Calculated properties

Q: What does transition-state theory on PBE0-D3(BJ) give for the gas-phase reaction SnH3Ph → SnH2 + C6H6 (remark: not checked against measurements)?
A: The log10 of the high-pressure rate constant in s⁻¹ (200 °C) is -9.3, the log10 of the high-pressure rate constant in s⁻¹ (300 °C) is -5.3 and the log10 of the high-pressure rate constant in s⁻¹ (400 °C) is -2.5.

Q: What does transition-state theory on CCSD(T)//PBE0-D3(BJ) give for the gas-phase reaction InH2(SiH3) → InH + SiH4 (remark: not checked against measurements)?
A: The log10 of the high-pressure rate constant in s⁻¹ (200 °C) is -3.0, the log10 of the high-pressure rate constant in s⁻¹ (300 °C) is -0.3 and the log10 of the high-pressure rate constant in s⁻¹ (400 °C) is 1.6.